We ran PBE0-D3(BJ)/SMD//B3LYP-D4 on B-O bond breaking by aqueous H3PO4 etchant in a BF2-OSi(OH)3 cluster model of BSG (borosilicate glass) (associative attack at 1 molar etchant, with 3 more water molecules included explicitly) (remark: this method missed its lab check) and found that its ΔG(separated reactants → intermediate adduct) at 25 °C is -36.8 kJ mol⁻¹.
When the breaking of the V-O bond in a cluster model of V2O5, VO(OH)2-OVO(OH)2, by HF with H3O⁺ participation in the aqueous phase (reactants plus 3 explicit H2O, preformed etchant complex conc. 1 M, incoming group attaches to the metal first) is calculated with ωB97M-V/C-PCM//B3LYP-D4 (remark: this method missed its lab check; includes the metal's uptake of water; the metal may hold too few waters; forms with a further bridge, which can be much lower, were left out), the G_rel of the intermediate after coordination of a new non-water ligand to the metal and before bond cleavage (25 °C, reference: separated reactants) is 20.7 kJ mol⁻¹.
When the cleavage by aqueous HCl of the Sn–N bond in a Sn(OH)3-NHSn(OH)3 cluster modeling the oxidized surface of tin nitride (reactants plus 3 explicit H2O, preformed etchant complex conc. 1 M, incoming group attaches to the metal first) is calculated with ωB97M-V/C-PCM//B3LYP-D4 (remark: this method missed its lab check; includes the metal's uptake of water; the metal may hold too few waters; forms with a further bridge, which can be much lower, were left out), the G_rel of the intermediate after coordination of a new non-water ligand to the metal and before bond cleavage (25 °C, reference: separated reactants) is -159.5 kJ mol⁻¹ and the G_rel of the product complex (25 °C, reference: infinitely separated reactants) is -176.2 kJ mol⁻¹.
When Si-Si scission by F⁻(aq) (Si model cluster: SiH2(SiH3)-SiH3) (no extra explicit H2O, [etchant] = 1 M, associative mechanism) is calculated with DLPNO-CCSD(T)/CBS//B3LYP-D4 plus ωB97M-V/SMD solvation (remark: this method missed its lab check; with so few waters the separated reactants lie too high, so the etchant seems too reactive), the ΔG(separated reactants → intermediate adduct) at 25 °C is -22.1 kJ mol⁻¹ and the G_rel of the product complex (25 °C, reference: infinitely separated reactants) is 19.3 kJ mol⁻¹.